Compound, Symmetry, Method, Energy of formation [eV/atom]
ScHfCN, P4/nmm, r2SCAN, -1.6
BaPbTi2O6, I4mm, r2SCAN, -3.0
lanthanum monosilicate (La2SiO5), C2/c, r2SCAN, -3.6
BaSnO3, P63/mmc, r2SCAN, -2.4
Ta12S7, P2/c, r2SCAN, -0.8
GaAlSi2C2N2, Pm, r2SCAN, -0.7
KCuZnTiSe3S, Ama2, r2SCAN, -1.1
Fe3Co4Zn, R-3m, r2SCAN, -0.2